Crystal; Space group; Case; Theory; Remark; Result
hydrogen-covered 2×1 silicon (001) surface; -; "band of the Ge-H stretch of GeH2 bonded to two Si (the lower in wavenumber of 2 such; one mode per cell) at the reacting site before the step H* + H* → H2(g) (with one atom from each of two neighbouring top atoms that aren't dimerised (SiH-H and GeH-H); each site atom also has an outer H), in-plane cell area of 2.4 nm²"; r2SCAN+rVV10; -; "harmonic wavenumber 2083 cm-1; anharmonic wavenumber (Morse estimate) 2004 cm-1; harmonic wavenumber with D in place of H 1481 cm-1"
aqueous conversion of [NbO(O2)(OH)2(H2O)2]⁻ (distorted pentagonal bipyramidal, singlet, ligand bound by 2 O) to [NbO(O2)(OH)2(H2O)]⁻ (octahedral, singlet, ligand bound by 2 O); -; "balanced by liquid water; ligand, in any protonation state: peroxide"; ωB97M-V/SMD//B3LYP-D4 with no outer waters; not checked against measurements; standard Gibbs energy change at 25 °C -6.6 kJ/mol
InGaZnO4; P2/m; vacancy of In, with its cations ordered, on the In site with 6 O neighbours at a mean 2.19 Å, net spin 2 μB at charge -1 and 1 μB at charge -2; HISS; "one charge is never the lowest (negative U); such values missed their lab check"; "vertical emission energy if radiative (electron capture at charge -1) 0.79 eV; vertical photoionization energy (electron release from charge -2) 3.44 eV; vertical emission energy if radiative (hole capture at charge -2) 0.61 eV; vertical photoionization energy (hole release from charge -1) 3.25 eV"
isolated Re atom on substrate-free single-layer h-BN with a 21.8° misorientation tilt boundary of pentagons and heptagons having homonuclear B-B bonds; -; adsorbed from below; r2SCAN+rVV10; this method missed its lab check; height above the sheet's mid-plane -1.32 Å
tetragonal (P42/nmc) phase of ZrO2 doped with Al on 6.25% of cation sites, with 1.56% of the O sites vacant for charge compensation; -; in-plane lattice fixed to the polar phase's (111) plane at 0% biaxial strain, most stable orientation of this phase, one Zr30Al2O63 special quasirandom structure; HSE06 on r2SCAN+rVV10 geometries; the same calculation in r2SCAN+rVV10 missed its lab check; energy relative to the polar Pca21 film 6.1 meV per formula unit
gas-phase reaction FeCpI(CO)2 → FeCp(CO)2 + I; -; -; a collision-limit estimate on r2SCAN-D4//PBE0-D3(BJ); not checked against measurements; "log10 of an upper bound on the high-pressure rate constant in s⁻¹ (200 °C) -4.4; log10 of an upper bound on the high-pressure rate constant in s⁻¹ (300 °C) -0.6; log10 of an upper bound on the high-pressure rate constant in s⁻¹ (400 °C) 2.0"
the gas-phase dissociative ionization e⁻ + SiHF2I → SiF2I + H⁺ + 2 e⁻; -; -; PBE0-D3(BJ)//ωB97X-D3(BJ); not checked against measurements; thermochemical threshold energy at 0 K 17.38 eV
an α-In2Se3-type monolayer of Ga2Se3; -; at -4% biaxial strain, in a form with sixfold metals and the middle anion moved along a lattice vector, on the polar form's lattice; PBEsol; "not checked against measurements; the gap closes away from the polar form, so it's sensitive to the k-mesh"; energy relative to the polar form 43.41 meV per 5-atom cell
P6₃mc phase of GaN with 1.39% of its nitrogen atoms replaced by selenium (6.1×10²⁰ cm⁻³); -; periodic dopants in the neutral charge state, lattice vectors of the r2SCAN-relaxed undoped host, spin-orbit effects omitted; TASK on r2SCAN geometries; not checked against measurements; "Fermi level above the conduction band edge (undoped host with as many electrons in rigid bands) 0.943 eV; density of states at the Fermi level (undoped host with as many electrons in rigid bands) 1.3e+21 per eV per cm³"
amorphous MgAl2O4 network; -; reaction Al-O + H2O → Al-OH + H-O of one molecule with one Al-O bond, product state at one 1.83 Å bond chosen for a low-energy transition state, attacked Al bonded to 4 O, leaving O bonded to 3 Al at 112° and 131° to that bond; r2SCAN+rVV10; "a learned potential made the glass; other bonds change too"; "distance from the attacked Al to the leaving O 3.13 Å; distance from the attacked Al to the molecule's O 1.98 Å; distance from the molecule's O to the transferred H 1.47 Å; distance from the leaving O to the transferred H 1.00 Å"
perovskite CaTiO3 with 2 Ta for Ti and 1 Ca vacancy in 8 formula units; -; lowest arrangement found, stress-free, space group P1, pseudocubic axes a ≤ b ≤ c; PBEsol; "not checked against measurements; the cell is polar, so this may be a frozen ferroelectric's response; includes local shifts around the defects"; ionic polarization from formal charges 14.3 μC/cm²
alpha-quartz silicon(IV) oxide; #154; Mg dopant on a Si site neighboring a vacancy on the O sublattice, charge +1, spin 1/2, about C1 symmetry, nucleus: Si with 4 O at 1.59 to 1.67 Å, 1.67 Å from the atom with the most spin; HSE06; "HSE06, which gave the structure, may spread the hole too far; the isotropic part lacks core polarization"; "principal ²⁹Si hyperfine value (smallest in size) 30.9 MHz; principal ²⁹Si hyperfine value (middle in size) 33.0 MHz; principal ²⁹Si hyperfine value (largest in size) 34.0 MHz"
N on O's site in amorphous In-Ga-Zn oxide (In:Ga:Zn = 5:1:6); -; mean over sites; HSE06; "a learned potential made the glass; not checked against measurements, and a related check on crystals missed; a single hole may be bound too weakly"; effective correlation energy U -0.04 eV
cyclo[C(CH2CH3)CH2CH2CHCH](ads) on Rh(111); -; -; RPBE//rev-vdW-DF2; the same calculation in rev-vdW-DF2 missed its lab check; formation energy (against CH4(g) and H2(g)) 7.34 eV
HfSiO4 (hafnium(IV) silicate); #141; N dopant on an O site neighboring a H interstitial defect, charge +1, spin 1/2, about C1 symmetry, nucleus: O with 1 Si at 1.64 Å and 2 Hf at 2.14 to 2.29 Å, 2.64 Å from the atom with the most spin; r2SCAN on HSE06 geometries; "this charge is never the stable one; in a test radical the isotropic part was over 25% off the all-electron value"; "isotropic ¹⁷O hyperfine coupling a -13.9 MHz; axial ¹⁷O hyperfine coupling b (A∥ = a + 2b) -4.69 MHz"
N2H4* → NH2NH* + H* on Ru(0001); -; -; r2SCAN+rVV10//rev-vdW-DF2; the same calculation in rev-vdW-DF2 missed its lab check; "activation barrier from the adsorbed reactant 0.93 eV; energy of the transition state relative to the gas-phase reactant -0.98 eV"
reaction H2O* + O* → 2 OH* on Si-terminated C49-TiSi2(021) (axes a < c < b); -; -; RPBE//rev-vdW-DF2; -; activation barrier from the separately adsorbed reactants 0.19 eV
dissociative attachment process e + GeHFCl2 → F⁻ + GeHCl2 in the gas phase; -; -; PBE0-D3(BJ)//ωB97X-D3(BJ); not checked against measurements; thermochemical threshold energy at 0 K 1.88 eV
Ge (germanium); #227; Al_Ge at the 30° Shockley partial, Burgers vector 1/6⟨112⟩, line along ⟨110⟩, glide plane (111), core structure: glide set, with its core atoms paired along the line, one defect per 16.1 Å of line; r2SCAN; this method missed its lab check in Si; "binding energy to the dislocation (positive if they attract, Fermi level 0.09 eV above the valence band) 0.22 eV; binding energy to the dislocation (positive if they attract, Fermi level 0.23 eV above the valence band) 0.22 eV"
Co interstitial impurity inside a free-standing trigonal-prismatic (2H) MoTe2 monolayer; -; -; dielectric-dependent range-separated hybrid r2SCAN; a charge is only barely stable; "most stable charge with Fermi level in mid gap 0.00 e; highest stable charge 1 e; lowest stable charge -1 e"
single WS2 layer in the AcA position atop an AbA CaC-stacked MoS2 homobilayer; -; stacking sequence read from the bottom up, capital letters denote anions, lattice-matched by strain; r2SCAN+rVV10; not checked against measurements; "electron transfer upward from layer 1 to layer 2 -1.79 ×10¹² cm⁻²; electron transfer upward from layer 2 to layer 3 -0.84 ×10¹² cm⁻²"
m-hafnium(IV) oxide; -; Ru dopant on a Hf site, charge -3, spin 1/2, about C1 symmetry, nucleus: O with 3 Hf at 2.04 to 2.20 Å and 1 Ru at 2.06 Å, 2.06 Å from the atom with the most spin; r2SCAN on HSE06 geometries; "this charge is never the stable one; in a test radical the isotropic part was over 25% off the all-electron value"; "isotropic ¹⁷O hyperfine coupling a 1.70 MHz; axial ¹⁷O hyperfine coupling b (A∥ = a + 2b) -0.85 MHz"
substitutional N at the O site in a-InGaZnO with In:Ga:Zn = 4:2:3; -; fourfold-coordinated O site, originally 1.82 Å from Ga, 1.97 and 2.02 Å from two Zn, 2.26 Å from In; HISS; "a learned potential made the glass; not checked against measurements, and a related check on crystals missed; one site in one model"; "reaction energy of filling the O vacancy (negative if favourable) (from ½N2, charge 0 when empty and -1 when filled, Fermi level at the conduction band minimum) -0.21 eV; reaction energy of filling the O vacancy (negative if favourable) (from ½N2, charge +2 when empty and -1 when filled, Fermi level at the conduction band minimum) -0.33 eV"
the gas-phase reaction Rh(acac)(cod) → Rh(cod) + acac; -; acac: acetylacetonato, cod: 1,5-cyclooctadiene; a collision-limit estimate on CCSD(T)//PBE0-D3(BJ); not checked against measurements; "log10 of an upper bound on the high-pressure rate constant in s⁻¹ (200 °C) -26.3; log10 of an upper bound on the high-pressure rate constant in s⁻¹ (300 °C) -17.9; log10 of an upper bound on the high-pressure rate constant in s⁻¹ (400 °C) -12.0"
a-Ga-Zn-O (cation ratio Ga:Zn = 5:1); -; "O atom (bonded to 2 Ga; 3.14 Å from the defect) at an O vacancy (charge 0; the missing O was bonded to 3 Ga; nearest metals Ga at 1.5 Å, Ga at 1.6 Å, Ga at 2.2 Å, Ga at 3.4 Å and Ga at 3.7 Å)"; HSE06 on r2SCAN geometries; "such values missed their lab check; a learned potential made the glass; the sign means little, as η is near 1"; quadrupole coupling C_Q of ¹⁷O -5.38 MHz
the gas-phase dissociation Si(NH2)(OMe)2 → Si(NH2)(OMe) + OCH3; -; -; r2SCAN-D4//ωB97X-D3(BJ); not checked against measurements; bond dissociation energy at 0 K 2.84 eV
an isolated pair of neutral Be and Ta atoms; -; lowest electronic state found, head-on collision, by centre-of-mass energy; scalar-relativistic PBE0; "not checked against measurements; lacks spin-orbit coupling, which matters here"; "distance of closest approach (at 1 eV) 1.763 Å; distance of closest approach (at 3 eV) 1.575 Å; distance of closest approach (at 10 eV) 1.295 Å; distance of closest approach (at 30 eV) 1.039 Å; distance of closest approach (at 100 eV) 0.791 Å"
a-In-Zn-O (cation ratio In:Zn = 2:1); -; O vacancy (charge +1); HSE06 on r2SCAN geometries; "not checked against measurements; a learned potential made the glass; such forms are almost never the stable ones; most sites may ionize in a larger cell; some sites aren't minima in HSE06"; "standard deviation of the whole ESR pattern from In, Ga and H hyperfine splittings (mean over 11 sites) 379.8 mT; standard deviation of the whole ESR pattern from In, Ga and H hyperfine splittings (lowest of 11 sites) 232.9 mT; standard deviation of the whole ESR pattern from In, Ga and H hyperfine splittings (highest of 11 sites) 463.8 mT; scatter (1σ) of the standard deviation of the whole ESR pattern from In, Ga and H hyperfine splittings (over 11 sites) 82.3 mT"
Pt(111)/amorphous Al2O3/Pt(111) stack; -; "Al atom (bonded to 3 O at 1.74 to 1.83 Å and 1 Pt at 2.46 Å; 2.3 Å into the amorphous Al2O3 from the electrode's outer plane) in a stack"; PBEsol ΔSCF on r2SCAN geometries; "atoms' shifts narrowly missed their lab check; one small model of the interface; the oxide's binding energies are probably too high"; core-level Al 2p binding energy (from the Fermi level, calibrated to one measured line) 73.54 eV
dissociation of RhClBr⁻ into RhBr and Cl⁻ in the gas phase; -; -; ωB97M-V//ωB97X-D3(BJ); not checked against measurements; dissociation energy at 0 K 2.86 eV
a single O adatom on Cu(111); -; -; RPBE; the same calculation in r2SCAN+rVV10 missed its lab check on barriers; hopping diffusion barrier in the easiest direction 0.373 eV
β-Si3N4 (0001) surface with NH2 and NH densities of 6.0 and 6.0 nm⁻², respectively; -; reaction N-H* + GaMe3 → N-GaMe2* + CH4 (first ligand exchange), A = 1.50 nm² per surface cell; RPBE//r2SCAN+rVV10; r2SCAN+rVV10 missed its lab check on barriers; "activation barrier (from the adsorbed state) 1.37 eV; transition-state energy (relative to the separated reactants) 1.28 eV; reverse barrier (from the adsorbed products) 1.61 eV"